DFT results

With r2SCAN, we obtain for Ca2Pt6GeAs (Pmmn) an absolute value of the nuclear quadrupole coupling constant of germanium of 35.9 MHz, a frequency of the uppermost Ge NQR line of 5.98 MHz, an electric field gradient Vzz at As of -2.72 ×10²¹ V/m², a quadrupole asymmetry parameter for arsenic of 0.19, an absolute value of the nuclear quadrupole coupling constant of arsenic of 20.4 MHz and a frequency of the uppermost As NQR line of 10.3 MHz.